Computed values

CaGa12O19 (P63mc) / DFT-HSE06 / theoretical electronic band gap: 3.87 eV
α-oxovanadium(IV) sulfate / r2SCAN+U with the gap of HSE06, with independent particles / extinction coefficient k of the film at 193 nm: 0.25 / film RI at 193 nm: 2.46
AgCdK (Imm2) / DFT-r2SCAN / density ρ: 5.03 g/cm³ / ΔE vs. competing phases: 41 meV per atom / E$_{coh}$ per atom: 1.62 eV/atom / DOS at E$_{F}$: 0.36 per eV per atom
Li$_{2}$Nb$_{4}$O$_{12}$Zn (P1) / DFT-r2SCAN / atomic volume: 11.3 Å3/atom
defect chalcopyrite mercury selenogallate (I$\bar{4}$) / DFT-r2SCAN / theoretical lowest direct bandgap: 1.38 eV; vs lab value: smallest direct gap 1.95 eV (thiogallate, 300 K, optical)
Ge$_{2}$O$_{6}$Sn (P4$_{2}$/mnm) / r2SCAN+rVV10, averaged at 300 K / average effective mass of holes: 1.48 m_e
BSc$_{3}$Tl (Pm$\bar{3}$m) / DFT-r2SCAN / density ρ: 5.70 g/cm³ / ΔE vs. competing phases: 70 meV per atom / E$_{coh}$ per atom: 4.50 eV/atom / DOS at E$_{F}$: 0.77 per eV per atom
CuScSnS3 (Cmc21), (130) surface / DFT-r2SCAN / surface energy per unit area: 0.39 J/m2